DFT results

DFT (LDA) run on Bi2YLaO4Se2 in #38 (remark: doubtful: it includes the strain energy of another functional's geometry) finished: alloy formation enthalpy from the I4mm parent compounds LaBiO2Se and YBiO2Se = 2.712 meV/atom